Calculations on the reaction O-H* + Si(NCO)4 → O-Si(NCO)3* + HNCO at a full inhibitor layer of (dimethylamino)trimethylsilane (bound by SiMe3(NMe2) + H* → SiC3H9* + C2H7N; 0.7 per nm²) on methylated amorphous SiO2 (a model of SiOCH), with 2.8 Si-CH3 and 1.4 OH per nm² (1.45 nm² cell, gas at 10 Pa) with transition-state theory on optB88-vdW//r2SCAN+rVV10 (remark: not checked against measurements; one patch of a glass that a learned potential made; the slab may have a lower form; with estimated vibrations) yield an Arrhenius activation energy of the reaction from the adsorbed state at 250 °C of 1.73 eV, a log10[k(250 °C)/s⁻¹] for the adsorbed precursor state reacting of -5.6, a common logarithm of the rate coefficient for the reverse process (per second) at 250 °C of -4.6, a −k$_{B}$ d ln k$_{des}$/d(1/T) of the gaseous product at 250 °C of 0.35 eV, a log10(k$_{des}$/s⁻¹) of the gaseous product at 250 °C of 11.9 and a log10 of the reaction probability at 250 °C of -15.2.
Calculations on the reaction HfCl4 → HfCl3* + Cl* at a full inhibitor layer of ethanol (bound by EtOH → C2H5O* + ½ H2; 4.7 per nm²) on bare Cu(111) (1.48 nm² cell, gas at 10 Pa) with transition-state theory on optB88-vdW//r2SCAN+rVV10 (remark: not checked against measurements; an inhibitor lifts off the surface, over an unknown barrier; from a constrained structure, not a true saddle; includes a rearrangement of the surface; the inhibitors move aside, over an unknown barrier; the top may be a constrained point on the way into the layer; with estimated vibrations) yield an Arrhenius activation energy of the reaction from the adsorbed state at 250 °C of 0.46 eV, a log10[k(250 °C)/s⁻¹] for the adsorbed precursor state reacting of 8.6, a common logarithm of the rate coefficient for the reverse process (per second) at 250 °C of -11.9 and a log10 of the reaction probability at 250 °C of -4.3.
Calculations on the reaction O-H* + Si3H8 → O-SiH2(SiH3)* + SiH4 on amorphous Al2O3 with 7.2 OH per nm² (1.11 nm² cell, gas at 10 Pa) with transition-state theory on optB88-vdW//r2SCAN+rVV10 (remark: r2SCAN+rVV10 missed its lab check on sticking probabilities; includes a surface proton's move; one patch of a glass that a learned potential made; other bonds change too; the slab has a lower form; with estimated vibrations) yield an Arrhenius activation energy of the reaction from the adsorbed state at 250 °C of 1.10 eV.
Calculations on the reaction Ru(tmm)(CO)3 → RuC7H6O3* (in which its C bonds to the surface's O; Ru(tmm)(CO)3 = tricarbonyl(trimethylenemethane)ruthenium) on bare amorphous HfO$_{2}$ surface (1.19 nm² periodic slab, gas held at 10 Pa) with transition-state theory on optB88-vdW//r2SCAN+rVV10 (remark: r2SCAN+rVV10 missed its lab check on sticking probabilities; one patch of a glass that a learned potential made; the adsorbed molecule has a nearly broken bond) yield an Arrhenius activation energy of the reaction from the adsorbed state at 250 °C of 0.33 eV, a log10[k(250 °C)/s⁻¹] for the adsorbed precursor state reacting of 9.5 and a log10 of the gross forward rate per site in s⁻¹ at 250 °C, not corrected for the reverse reaction of 4.1.